InIr<sub>5</sub>Mg<sub>6</sub> (Cmmm) by r2SCAN meta-GGA -> volume per atom 15.5 A^3/atom
Mg<sub>5</sub>La<sub>3</sub> (Im-3m) by r2SCAN meta-GGA -> volume per atom 30.0 A^3/atom
Sc6SnSi2Se3 (C2/m) by r2SCAN meta-GGA -> volume per atom 21.5 A^3/atom
CsCeZn2Br8 (R-3) by r2SCAN+U -> volume per atom 34.6 A^3/atom
Ga<sub>4</sub>AuY<sub>5</sub> (P4/mmm) by r2SCAN meta-GGA -> volume per atom 22.8 A^3/atom
CoBiSe<sub>2</sub> (R-3m) by r2SCAN meta-GGA -> volume per atom 22.6 A^3/atom
O5 Pa1 Ta1 (C2/c, #15) by r2SCAN meta-GGA -> volume per atom 14.2 A^3/atom
ZnRu<sub>4</sub>Zr<sub>3</sub> (P4/mmm) by r2SCAN meta-GGA -> volume per atom 16.3 A^3/atom
ZnRuNiNb (I-4m2) by r2SCAN meta-GGA -> volume per atom 13.8 A^3/atom
Zn<sub>2</sub>Pd<sub>2</sub>ZrMg (P-3m1) by r2SCAN meta-GGA -> volume per atom 16.6 A^3/atom
PtNiTi<sub>2</sub> (P4/mmm) by r2SCAN meta-GGA -> volume per atom 14.3 A^3/atom
K<sub>2</sub>Pu<sub>3</sub>O<sub>14</sub>Te<sub>2</sub> (P-1) by r2SCAN+U -> volume per atom 16.9 A^3/atom
C11H11N5O7 (P-1) by r2SCAN+rVV10 -> volume per atom 9.6 A^3/atom
C<sub>10</sub>H<sub>10</sub>Cl<sub>2</sub>N<sub>6</sub>O (P-1) by r2SCAN+rVV10 -> volume per atom 10.3 A^3/atom
BiInNb<sub>6</sub> (Pm-3) by r2SCAN meta-GGA -> volume per atom 19.0 A^3/atom
Au<sub>3</sub>Pd<sub>3</sub>Y (R-3) by r2SCAN meta-GGA -> volume per atom 17.6 A^3/atom
TaSiSe (P4/nmm) by r2SCAN+rVV10 -> volume per atom 18.4 A^3/atom
AlPtPdLa (R3m) by r2SCAN meta-GGA -> volume per atom 20.9 A^3/atom
CaCuAu4Zn2 (R-3m) by r2SCAN meta-GGA -> volume per atom 18.1 A^3/atom
La6AgSn (I4/mmm) by r2SCAN meta-GGA -> volume per atom 32.6 A^3/atom
GaY<sub>4</sub>Te<sub>3</sub> (P2/c) by r2SCAN+rVV10 -> volume per atom 28.5 A^3/atom
ZnZrY<sub>2</sub> (P4/mmm) by r2SCAN meta-GGA -> volume per atom 25.3 A^3/atom
InNi<sub>2</sub>La (Pmma) by r2SCAN meta-GGA -> volume per atom 19.3 A^3/atom
Cr<sub>4</sub>Cu<sub>3</sub>Se<sub>8</sub> (Imm2) by r2SCAN meta-GGA -> volume per atom 19.5 A^3/atom
Tl2ZnGeCl6 (R-3) by r2SCAN+rVV10 -> volume per atom 25.1 A^3/atom
LaSi<sub>5</sub> (C2/m) by r2SCAN meta-GGA -> volume per atom 21.0 A^3/atom
PuPb<sub>2</sub>KBr<sub>8</sub> (P2/m) by r2SCAN+U -> volume per atom 37.8 A^3/atom
Y6In2C (Fm-3m) by r2SCAN meta-GGA -> volume per atom 26.2 A^3/atom
YTiC2 (P63/mmc) by r2SCAN meta-GGA -> volume per atom 12.9 A^3/atom
WZrCaO<sub>6</sub> (P-31c) by r2SCAN meta-GGA -> volume per atom 13.4 A^3/atom
Au<sub>3</sub>AgCu<sub>4</sub> (I4/mmm) by r2SCAN meta-GGA -> volume per atom 14.5 A^3/atom
Ni<sub>11</sub>HfP (C2/m) by r2SCAN meta-GGA -> volume per atom 11.3 A^3/atom